Simulation summary

According to DFT-PBEsol, the band of the O-H stretch of OH bonded to Hf and Ti (one mode per cell) at the reacting site after the step Hf-O-H* + TiCl4 → Hf-O-TiCl3* + HCl (earlier: HfCl4 binds at O-H and loses Cl as HCl, then H2O replaces the grafted group's Cl with OH, releasing HCl (three times)) on low-cristobalite SiO2(101) (single-silanol coverage: 4.9 nm⁻²) (1.6 nm² cell) (remark: such values missed their lab check in r2SCAN+rVV10; the product may have lower forms) has a harmonic wavenumber of 3671 cm^-1.